First-principles data

Crystal & Space group & Case & Method & Result & experiment \\
\hline
Cu3AsSe4 & I-42m & at 300 K & r2SCAN & lattice thermal conductivity (a) 4.5 W/(m K); lattice thermal conductivity (b) 4.5 W/(m K); lattice thermal conductivity (c) 3.6 W/(m K) & thermal conductivity = 1.9 W/(m K) (300 K) \\
CuAl2AsSe2 & I-4m2 & at 300 K & r2SCAN & lattice thermal conductivity 8.3 W/(m K); isotopically pure lattice thermal conductivity 8.4 W/(m K); lattice thermal conductivity in 100 nm grains 4.2 W/(m K); lattice thermal diffusivity 4.8 mm²/s; isochoric heat capacity 1.71 MJ/(m³ K); heat capacity weighted anharmonic linewidth percent of frequency 1.4 & - \\
MgIn$_2$GeN$_4$ & I$\bar{4}$2m, tetragonal & at 300 K & r2SCAN & lattice thermal conductivity 62 W/(m K); isotopically pure lattice thermal conductivity 65 W/(m K); lattice thermal conductivity in 100 nm grains 19 W/(m K); lattice thermal diffusivity 28 mm²/s; isochoric heat capacity 2.24 MJ/(m³ K); heat capacity weighted anharmonic linewidth percent of frequency 0.39 & - \\
CoGeO$_3$ (cobalt metagermanate) & C2/c, monoclinic & at 600 K & r²SCAN+U & lattice thermal conductivity 4.5 W/(m K); isotopically pure lattice thermal conductivity 4.5 W/(m K); lattice thermal conductivity in 100 nm grains 3.4 W/(m K); lattice thermal diffusivity 1.3 mm²/s; isochoric heat capacity 3.42 MJ/(m³ K); heat capacity weighted anharmonic linewidth percent of frequency 3.5 & - \\